Simulation summary

At the DFT (r2SCAN) level, RhAl$_{5}$ (No. 140) shows a Fermi-level density of states of 0.29 per eV per atom.